Formula, Symmetry, Case, Theory, Remark, Result
Pb2ZnHgTe4, "P2/m, No. 10", at 4.5 GPa, hybrid DFT (HSE06), -, density of states N(E) averaged over approximately EF ± 0.2 eV 0.159 states/eV per atom
Fe7Pb7F34, "C2/m, No. 12", -, LDA+U, not the ground state, net magnetization 0.71 μB per atom
ScPb2TaO6, "P2_1/c, No. 14", -, hybrid DFT (HSE06), -, calculated Eg^dir 3.640 eV; ΔE (vs. Fm-3m phase) -17.02 meV per atom
Lu4CuIn3, "P4/mmm, No. 123", +2.4% biaxial strain in the (001) plane, PET-MAD-S 1.6 (machine-learned potential), -, mean atomic volume 23.5 Å³/atom
MnS6F2, C2/m, -3.6% biaxial strain in the (010) plane, DFT (LDA), -, net magnetization 0.56 μB per atom
Hf3ZrC2, "Pm, No. 6", +1% uniaxial strain along [010], SevenNet-l3i5 (machine-learned potential), -, mean atomic volume 17.2 Å³/atom
ZrSnS4, "C2/m, No. 12", on the lattice of ZrTiS4, r2SCAN+D3(BJ), -, average nearest-neighbor distance 2.527 Å; mean distance d_avg of the 6 nearest atoms from the Sn site 2.537 Å
In3GaTe3Se, "Cm, No. 8", -, DFT (r2SCAN), -, formation energy per atom -0.37 eV atom⁻¹
MgTi3Ir4, "R-3m, No. 166", -, hybrid DFT (HSE06), -, calculated E_gap 0.00 eV
MoPt2Se3Te3, "P3m1, No. 156", -, PET-OMat-S (machine-learned potential), doubtful: it includes the strain energy of another functional's geometry, formation energy per atom -0.28 eV atom⁻¹
Y2TiLi6, "P6/mmm, No. 191", -, DFT-PBEsol, -, spin polarisation near the Fermi level 5.89 %
Al4NP2Sb, "Amm2, No. 38", +4.5% shear strain between [010] and [001], DFT (r2SCAN), -, average nearest-neighbor distance 2.174 Å; minimum first-shell distance around N 1.952 Å; maximum first-shell N–neighbour separation r_max 2.173 Å
NbCo3, "I4/mmm, No. 139", at 6 GPa, PBEsol+SOC, -, density of states N(E) averaged over approximately EF ± 0.2 eV 1.121 states/eV per atom; maximum local spin moment 0.801 μB; maximum absolute local orbital moment 0.039 μB
Ag3Cu3Sn2, "R3m, No. 160", at 1.5 GPa, DFT-PBEsol, -, mean atomic volume 15.9 Å³/atom
TiCo5Al4, "P4/mmm, No. 123", -, SevenNet-l3i5 (machine-learned potential), -, GH 70.86 GPa; E_Hill 186.5 GPa; elastic constant C11 232.5 GPa; elastic constant C12 139.0 GPa; elastic constant C13 138.2 GPa; elastic constant C33 225.5 GPa
LaMn3O4, "Pm-3n, No. 223", -, PBEsol+DMFT, -, calculated E_gap 0.00 eV